Calculated properties

| Compound | Symmetry | Case | Functional | Remark | γ_surf [J m⁻²] |
|---|---|---|---|---|---|
| MgTi2C | P63/mmc | (11-20) surface, 7.7 Å film | AM05 | doubtful: it includes the strain energy of another functional's geometry | 2.3 |
| Mg3Zn2Sn | P4/mmm | (110) facet, 7.0 Å thick film | PET-MAD-S 1.6 (machine-learned potential) | - | 0.7 |
| MgZn2S2Te | Imm2 | (100) facet, 10.0 Å thick film | PBEsol+U | doubtful: it includes the strain energy of another functional's geometry | 0.4 |
| Zr3Ti3SiAs2 | P-62m | (10-10) facet, 6.0 Å thick film | MACE-MPA-0 (machine-learned potential) | - | 1.6 |
| Fr2Zn2Te3 | C2/m | (010) facet, 6.7 Å thick film | DFT (PBEsol) | doubtful: the cell's symmetry or starting geometry may have kept it from a lower structure | 0.2 |
| CaMgAu2 | R-3m | (11-20) facet, 9.3 Å thick film | r²SCAN+SOC | doubtful: it includes the strain energy of another functional's geometry | 0.9 |
| Ni5Ga2Sb | I4/mmm | (100) facet, 7.5 Å thick film | r²SCAN+rVV10 | - | 1.8 |
| Ti3CN2 | Cmcm | (010) facet, 12.7 Å thick film | DFT (r2SCAN) | - | 1.7 |
| TiTa4Nb5 | P4/mmm | (101) surface, 9.6 Å film | DFT (r2SCAN) | - | 2.5 |
| AgHg2BSe4 | I-4 | (100) facet, 11.5 Å thick film | hybrid DFT (HSE06) | doubtful: it includes the strain energy of another functional's geometry | 0.4 |
| KLiCrO4 | I-4 | (100) facet, 5.5 Å thick film | r²SCAN+rVV10 | - | 0.2 |
| Hf2CN | P4/nmm | (110) facet, 6.8 Å thick film | AM05 | doubtful: it includes the strain energy of another functional's geometry | 1.8 |
| alpha-cristobalite aluminium phosphate | - | (110) facet, 10.2 Å thick film | PET-OMAD-S (machine-learned potential) | - | 0.9 |
| Ba2TaAs3 | Cmcm | (100) facet, 12.8 Å thick film | SG4 | doubtful: it includes the strain energy of another functional's geometry | 0.6 |
| Ti6CSb2 | Fm-3m | (111) facet, 19.1 Å thick film | SOGGA | doubtful: it includes the strain energy of another functional's geometry | 1.6 |
| W2Mo9 | C2/m | (001) facet, 10.9 Å thick film | SevenNet-l3i5 (machine-learned potential) | - | 3.7 |